fluorinated wurtzite ZnO(10-10), with 11.9 F per nm², Xe atom (in FXe; bonded to F, and to O of the surface) of reacted XeF2 (split into FXe (on O) and F (on Zn)), coverage 0.75 per nm² by r2SCAN ΔSCF on r2SCAN+rVV10 geometries (remark: its lab check passed, but had no case like this; the surface is metastable, as it has a lower form; other products may be lower; less sure, as electrons probably drifted into a level that the hole pulls down) => core-level Xe 3d5/2 binding energy (from the vacuum level of the adsorbate-free surface, calibrated to one measured line) 678.10 eV